HfZrO4 (Pc), F on O's site next to Si on Hf's site, polar orthorhombic phase, Hf and Zr in alternate (001) planes, charge 0, spin 1/2, on the O site with 2 Hf and 1 Zr at a mean 2.11 Å, about C1 symmetry, nucleus: Si with 3 O at 1.68 to 1.72 Å, part of the defect and with the most spin / PBEsol on HSE06 geometries (remark: this charge is never the stable one; the isotropic part lacks core polarization) / isotropic ²⁹Si hyperfine coupling a -1543 MHz / axial ²⁹Si hyperfine coupling b (A∥ = a + 2b) -51.0 MHz
the reaction CHCHCCHCHC* → CHCHCCH* + CHC* on Rh(100) / harmonic transition-state theory on RPBE//rev-vdW-DF2 / log10 of the forward rate constant in s⁻¹ (200 °C) 1.6 / log10 of the forward rate constant in s⁻¹ (300 °C) 3.6 / log10 of the forward rate constant in s⁻¹ (400 °C) 5.1 / log10 of the backward rate constant in s⁻¹ (300 °C, per site at unit coverages) 1.4
the reaction MoOF4* → MoF4* + O* on Mo(110) precovered with 3.6 C2H5 per nm², 1.12 nm² cell / r2SCAN+rVV10//rev-vdW-DF2 (remark: the same calculation in rev-vdW-DF2 missed its lab check on clean surfaces' barriers) / energy of the transition state relative to the gas-phase reactant -4.14 eV / energy of the transition state less that on the clean surface, both relative to the gas -0.08 eV
reaction ZrCp2Cl2(g) + 2 SiH3CH3(g) → ZrSi2(s) + 2 CpH(g) + 2 CH4(g) + 2 HCl(g) / rev-vdW-DF2 (remark: this method missed its lab check, putting depositions too far uphill) / electronic reaction energy 2.53 eV / reaction free energy with each gas at 1 bar (200 °C) 0.80 eV / reaction free energy with each gas at 1 bar (300 °C) 0.43 eV / reaction free energy with each gas at 1 bar (400 °C) 0.06 eV
Ag substituting for Al at the Σ3 (111)[1-10] symmetric tilt grain boundary in NiAl with the CsCl structure, Γ = 1/0.57 atoms/nm² / DFT-PBEsol (remark: not checked against measurements; the fracture surfaces are metastable) / Rice-Wang change in the work of separation per solute atom (negative if embrittling) (solute at its most stable site on either fracture surface) -0.45 eV
bare ZnO(10-10) in the wurtzite structure, ordered monolayer of the thiol C6HF5S (R-SH → RS* + H*, R = pentafluorophenyl, H* on a surface anion), packing density 2.98 molecules/nm², 1 per supercell / BEEF-vdW on rev-vdW-DF2 geometries (remark: this kind of calculation missed its lab check; such changes were mostly too negative) / change in work function on coating (the step in the vacuum level, with no band bending) 0.38 eV
reaction H₃PO₄ + Al(NH₂)₂(NH₃)(NHAl(NH₂)₂(NH₃)) → P(O)(OH)₂(OAl(NH₂)₂(NH₃)) + Al(NH₂)₃(NH₃) in water, solutes in molecular (undissociated) form, 1 M in pure water, implicit solvation only / LC-ωPBE-D3(BJ)/SMD//B3LYP-D4 (remark: checked against only a few measurements) / Gibbs energy of reaction at 25 °C -161.6 kJ/mol
In/Gd co-substituted AlN in the layered hexagonal phase, kept flat, with cation-site fractions of 16.7% and 16.7%, respectively, relaxed lattice parameters and positions (zero stress), one Al₃₂In₈Gd₈N₄₈ SQS, no configurational averaging / HSE06 on r2SCAN+rVV10 geometries (remark: not checked against measurements) / energy relative to the wurtzite phase 282.8 meV per formula unit
tantalum metal (No. 229), migration of the Re_{Ta}–V_{Ta} pair, path: the lowest for long-range travel / DFT-PBEsol (remark: this method missed its lab check) / migration barrier at a hydrostatic volume change of -1.5% 1.976 eV / migration barrier at a hydrostatic volume change of +1.5% 1.936 eV / migration barrier at -2% biaxial strain in the (110) plane in the most favourable orientation 1.949 eV / migration barrier at +2% biaxial strain in the (110) plane in the most favourable orientation 1.872 eV / migration barrier at -1% strain under uniaxial stress along [100] in the most favourable orientation 1.960 eV / migration barrier at +1% strain under uniaxial stress along [100] in the most favourable orientation 1.951 eV
OH-terminated amorphous InGaZnO₄ (6.9 OH nm⁻²), band of the antisymmetric Si-C stretch of CH3 bonded to Si (mixed with the rock of CH3 bonded to Si; skeletal bend at Si bonded to two C and two O; one mode per cell) at the reacting site after the step O-H* + O-SiMe2(NMe2)* → (O)2SiMe2* + HNMe2 (earlier: SiMe2(NMe2)2 binds at O-H and loses NMe2 as HNMe2), simulation cell of 1.2 nm² / r2SCAN+rVV10 (remark: one small patch, and a learned potential made the glass; the product may have lower forms) / mean length of the stretching bonds 1.867 Å / Cartesian force constant between the bond's two atoms (along the bond) 14.7 eV/Å² / share of the named motion in the band 40 %
dissociation of adsorbed Ir(CH₂CHCH₂)(CO)₃ into adsorbed Ir(CH₂CCH₂)(CO)₃ and H on CH₂CHCH₂-precovered Ir(111) (3.1 CH₂CHCH₂ per nm²), A = 1.61 nm² / r2SCAN+rVV10//rev-vdW-DF2 (remark: the same calculation in rev-vdW-DF2 missed its lab check on clean surfaces' barriers; the barrier may be far too high, as the path may not begin at the reactant's lowest pose) / energy of the transition state relative to the gas-phase reactant -3.38 eV / energy of the transition state less that on the clean surface, both relative to the gas 0.78 eV
second transition state in the aqueous cleavage of the Zr-N bond of ZrF3-NH2 (a cluster model of the oxidised surface of a nitride of Zr) by H2O2 (keeping its O-O bond), 3 further explicit waters, etchant at 1 mol/L, a path on which the metal first binds the new group; at this point: 3 H transfers / ωB97M-V/SMD//B3LYP-D4 / Zr-N Wiberg bond order (bond to the leaving group) 0.32 / intrinsic atomic orbital charge on the central Zr 1.83 e / intrinsic atomic orbital charge on the leaving N -0.81 e
sphalerite-type AlN with Li and Hf occupying 8.33% and 16.7% of the cation sublattice, respectively, relaxed lattice parameters and positions (zero stress), one Al₃₆Hf₈Li₄N₄₈ SQS, no configurational averaging / r2SCAN+rVV10 / volume per cation site 22.43 Å³
Si₂Cl₆* → 2 SiCl₃* on Co-precovered, Si-terminated CoSi₂(111) (5.4 Co nm⁻²), A = 1.12 nm² / rev-vdW-DF2 (remark: this method missed its lab check on clean surfaces' barriers; the path may rise further; only an estimate, as no saddle converged) / activation barrier from the adsorbed reactant 0.09 eV / energy of the transition state relative to the gas-phase reactant -1.07 eV
HfO₂(-111) (monoclinic, clean surface), Si atom (in C4H12NSi; bonded to 2 H and N, and to O of the surface) of the adsorbed product of the step SiH2(NEt2)2 → SiH2(NEt2)* + NEt2*, areal coverage of 0.76 per square nanometer / r2SCAN+rVV10 (remark: the product may have lower forms) / bond length Si-H 1.48 Å / bond length Si-N 1.78 Å / bond length Si-O (to the surface) 1.62 Å / height above the adsorbate-free surface's top heavy atom 1.6 Å
low quartz (silicon dioxide), Zr_{Si}-Zr_{Si} associate, total spin moment of 1 μB in the +1 charge state and 0 μB in the 0 charge state / DFT-HSE06 (remark: it has rearranged away from the named sites; the pair isn't bound at some charges) / mass-weighted displacement ΔQ between the charge states (+1/0) 8.05 amu^½ Å / largest displacement of an atom between the charge states (+1/0) 0.62 Å